Computed values

Crystal  Space group  Case  Method  Result
Cu3PS4 (copper thiophosphate)  P-43m, cubic  neutral S_Cu center, 32-atom cell  r2SCAN  mean outward displacement of first-shell atoms from the defect site 0.191 angstrom; maximum host-atom displacement 0.932 angstrom
SnGe9Si2  Cm, monoclinic  Bi_Ge center (site 4 of 9), 1 in 27  LDA  substitution energy 1.29 eV